r²SCAN run on CoGa [R-3] finished: formation energy = -0.16 eV per atom; vs measured: CoGa (B2, Pm-3m): formation enthalpy -71 kJ/mol, or -0.37 eV/atom
HSE06 run on Ti5WO13 [P21/c] finished: magnetic moment = 0.00 μB per atom